formula, symmetry, system, method, density of electronic states g(E) within roughly 0.2 eV on either side of the Fermi level [states/eV per atom]
Pd4Au3 (001) surface, #71, thickness t = 9.9 Å, HSE, 0.452